HSE06 run on CuAu-type InGaAs₂, Pt-on-Ga substitution (PtGa), ordered alloy, lowest-energy configuration for each charge state (remark: not checked against measurements) finished: change in formation energy at a hydrostatic volume change of -1.5% (charge 0) = -20 meV, change in formation energy at a hydrostatic volume change of +1.5% (charge 0) = 19 meV, change in formation energy at -2% biaxial strain in the (001) plane (charge 0) = 171 meV, change in formation energy at +2% biaxial strain in the (001) plane (charge 0) = -155 meV, change in formation energy at -1% strain under uniaxial stress along [100] of the tetragonal cell in the most favourable orientation (charge 0) = 6 meV, change in formation energy at +1% strain under uniaxial stress along [100] of the tetragonal cell in the most favourable orientation (charge 0) = -71 meV
HSE06 run on zinc blende BAs, vacancy–As complex (VB–AsB), energetically preferred configuration in each charge state (remark: the spin is unsure; not checked against measurements) finished: change in formation energy at a hydrostatic volume change of -1.5% (charge +1, Fermi level at the valence band top) = 191 meV, change in formation energy at a hydrostatic volume change of +1.5% (charge +1, Fermi level at the valence band top) = -196 meV, change in formation energy at -2% biaxial strain in the (001) plane in the most favourable orientation (charge +1, Fermi level at the valence band top) = 250 meV, change in formation energy at +2% biaxial strain in the (001) plane in the most favourable orientation (charge +1, Fermi level at the valence band top) = -316 meV, change in formation energy at -1% strain under uniaxial stress along [110] in the most favourable orientation (charge +1, Fermi level at the valence band top) = 118 meV, change in formation energy at +1% strain under uniaxial stress along [110] in the most favourable orientation (charge +1, Fermi level at the valence band top) = -87 meV
HSE06 run on GaN, H–Sn complex (Hᵢ–Sn_{Ga}), energetically preferred configuration in each charge state (remark: not checked against measurements) finished: change in formation energy at a hydrostatic volume change of -1.5% (charge 0) = 178 meV, change in formation energy at a hydrostatic volume change of +1.5% (charge 0) = -171 meV, change in formation energy at -2% biaxial strain in the (001) plane (charge 0) = 306 meV, change in formation energy at +2% biaxial strain in the (001) plane (charge 0) = -293 meV, change in formation energy at -1% strain under uniaxial stress along [100] in the most favourable orientation (charge 0) = 47 meV, change in formation energy at +1% strain under uniaxial stress along [100] in the most favourable orientation (charge 0) = -59 meV
HSE06 run on 4H-SiC (P63mc), S on C's site next to a vacancy of Si, in its lowest form at each charge (remark: the spin is unsure; not checked against measurements) finished: change in formation energy at a hydrostatic volume change of -1.5% (charge +1, Fermi level at the valence band top) = 176 meV, change in formation energy at a hydrostatic volume change of +1.5% (charge +1, Fermi level at the valence band top) = -185 meV, change in formation energy at -2% biaxial strain in the (001) plane (charge +1, Fermi level at the valence band top) = 415 meV, change in formation energy at +2% biaxial strain in the (001) plane (charge +1, Fermi level at the valence band top) = -353 meV, change in formation energy at -1% strain under uniaxial stress along [100] in the most favourable orientation (charge +1, Fermi level at the valence band top) = 124 meV, change in formation energy at +1% strain under uniaxial stress along [100] in the most favourable orientation (charge +1, Fermi level at the valence band top) = -77 meV
HSE06 run on ZrSiO4 (I41/amd), Al on Si's site next to a vacancy of O, in its lowest form at each charge (remark: not checked against measurements) finished: change in formation energy at a hydrostatic volume change of -1.5% (charge +1, Fermi level at the valence band top) = 66 meV, change in formation energy at a hydrostatic volume change of +1.5% (charge +1, Fermi level at the valence band top) = -77 meV, change in formation energy at -2% biaxial strain in the (001) plane (charge +1, Fermi level at the valence band top) = 60 meV, change in formation energy at +2% biaxial strain in the (001) plane (charge +1, Fermi level at the valence band top) = -88 meV, change in formation energy at -1% strain under uniaxial stress along [100] in the most favourable orientation (charge +1, Fermi level at the valence band top) = -55 meV, change in formation energy at +1% strain under uniaxial stress along [100] in the most favourable orientation (charge +1, Fermi level at the valence band top) = -99 meV
HSE06 run on monoclinic HfO₂ (P2₁/c, No. 14), F–Ba complex (Fᵢ–Ba_{Hf}), energetically preferred configuration in each charge state (remark: not checked against measurements) finished: change in formation energy at a hydrostatic volume change of -1.5% (charge -3, Fermi level at the valence band top) = 495 meV, change in formation energy at a hydrostatic volume change of +1.5% (charge -3, Fermi level at the valence band top) = -439 meV, change in formation energy at +2% biaxial strain in the (001) plane (charge -3, Fermi level at the valence band top) = -772 meV, change in formation energy at -1% strain under uniaxial stress along [100] (charge -3, Fermi level at the valence band top) = 202 meV, change in formation energy at +1% strain under uniaxial stress along [100] (charge -3, Fermi level at the valence band top) = -204 meV
HSE06 run on α-quartz SiO2 (P3221), F on O's site next to Mg on Si's site, in its lowest form at each charge (remark: the supercell may bias an open shell's anisotropy; not checked against measurements) finished: change in formation energy at a hydrostatic volume change of -1.5% (charge 0) = 52 meV, change in formation energy at a hydrostatic volume change of +1.5% (charge 0) = -53 meV, change in formation energy at -2% biaxial strain in the (001) plane (charge 0) = 81 meV, change in formation energy at -1% strain under uniaxial stress along [100] in the most favourable orientation (charge 0) = 4 meV, change in formation energy at +1% strain under uniaxial stress along [100] in the most favourable orientation (charge 0) = -47 meV
HSE06 run on α-quartz GeO2 (P3121), Mg on Ge's site, in its lowest form at each charge (remark: the supercell may bias an open shell's anisotropy; not checked against measurements) finished: change in formation energy at a hydrostatic volume change of -1.5% (charge -1, Fermi level at the valence band top) = 34 meV, change in formation energy at a hydrostatic volume change of +1.5% (charge -1, Fermi level at the valence band top) = -40 meV, change in formation energy at -2% biaxial strain in the (001) plane (charge -1, Fermi level at the valence band top) = 88 meV, change in formation energy at +2% biaxial strain in the (001) plane (charge -1, Fermi level at the valence band top) = -131 meV, change in formation energy at -1% strain under uniaxial stress along [100] in the most favourable orientation (charge -1, Fermi level at the valence band top) = -4 meV, change in formation energy at +1% strain under uniaxial stress along [100] in the most favourable orientation (charge -1, Fermi level at the valence band top) = -38 meV
HSE06 run on corundum (Al₂O₃), Mg–La complex (MgAl–LaAl), energetically preferred configuration in each charge state (remark: not checked against measurements) finished: change in formation energy at a hydrostatic volume change of -1.5% (charge -1, Fermi level at the valence band top) = 534 meV, change in formation energy at a hydrostatic volume change of +1.5% (charge -1, Fermi level at the valence band top) = -524 meV, change in formation energy at -2% biaxial strain in the (001) plane (charge -1, Fermi level at the valence band top) = 1443 meV, change in formation energy at +2% biaxial strain in the (001) plane (charge -1, Fermi level at the valence band top) = -1579 meV, change in formation energy at -1% strain under uniaxial stress along [100] in the most favourable orientation (charge -1, Fermi level at the valence band top) = 233 meV, change in formation energy at +1% strain under uniaxial stress along [100] in the most favourable orientation (charge -1, Fermi level at the valence band top) = -300 meV
HSE06 run on rutile SnO₂, Mo-on-Sn substitution (MoSn), energetically preferred configuration in each charge state (remark: not checked against measurements) finished: change in formation energy at a hydrostatic volume change of -1.5% (charge +2, Fermi level at the valence band top) = -83 meV, change in formation energy at a hydrostatic volume change of +1.5% (charge +2, Fermi level at the valence band top) = 76 meV, change in formation energy at -2% biaxial strain in the (001) plane (charge +2, Fermi level at the valence band top) = -140 meV, change in formation energy at +2% biaxial strain in the (001) plane (charge +2, Fermi level at the valence band top) = 64 meV, change in formation energy at -1% strain under uniaxial stress along [100] (charge +2, Fermi level at the valence band top) = -17 meV, change in formation energy at +1% strain under uniaxial stress along [100] (charge +2, Fermi level at the valence band top) = 7 meV
HSE06 run on monoclinic ZrO₂ (P2₁/c, No. 14), Ga–Ga complex (GaZr–GaZr), energetically preferred configuration in each charge state (remark: not checked against measurements) finished: change in formation energy at a hydrostatic volume change of -1.5% (charge 0) = -26 meV, change in formation energy at a hydrostatic volume change of +1.5% (charge 0) = 22 meV, change in formation energy at -2% biaxial strain in the (001) plane (charge 0) = -433 meV, change in formation energy at +2% biaxial strain in the (001) plane (charge 0) = 216 meV, change in formation energy at -1% strain under uniaxial stress along [100] (charge 0) = -46 meV, change in formation energy at +1% strain under uniaxial stress along [100] (charge 0) = 39 meV
HSE06 run on GaSb, H–Si complex (Hᵢ–Si_{Sb}), energetically preferred configuration in each charge state (remark: not checked against measurements) finished: change in formation energy at a hydrostatic volume change of -1.5% (charge 0) = -11 meV, change in formation energy at a hydrostatic volume change of +1.5% (charge 0) = 10 meV, change in formation energy at -2% biaxial strain in the (001) plane in the most favourable orientation (charge 0) = -20 meV, change in formation energy at +2% biaxial strain in the (001) plane in the most favourable orientation (charge 0) = 13 meV, change in formation energy at -1% strain under uniaxial stress along [110] in the most favourable orientation (charge 0) = -14 meV, change in formation energy at +1% strain under uniaxial stress along [110] in the most favourable orientation (charge 0) = -7 meV